| formula | space group | case | method | result |
|---|---|---|---|---|
| NbSTe | R3m | - | r2SCAN | average DOS within approximately ±0.2 eV of the Fermi level 1.077 states/eV per atom; avg. Fermi velocity vF 1.799 10⁵ m/s |
| 1T-HfSe2 | P-3m1 | +3.6% shear strain between [11-20] and [0001] | optB88-vdW | harmonic average of the effective mass of holes over crystal directions 0.289 m₀; strain energy 1.105 meV atom⁻¹; shear stress component 0.381 GPa |
| H₁₂CuPbN₂O₆ | P-1 | - | rev-vdW-DF2 | E_form -0.76 eV atom⁻¹ |
| SnSi5Ge6 | C2 | - | PBE | harmonic average of the effective mass of holes over crystal directions 0.101 m₀ |